{"formula": "(010) orthorhombic Ir₂Ti surface", "sg": "Cmmm, orthorhombic", "case": "17.7 Å thick", "xc": "DFT-PBEsol", "work function [eV]": 5.09}
{"formula": "(110) orthorhombic NbZr₃N₃ surface", "sg": "Cmcm, orthorhombic", "case": "12.6 Å thick", "xc": "DFT-PBEsol", "work function [eV]": 3.20}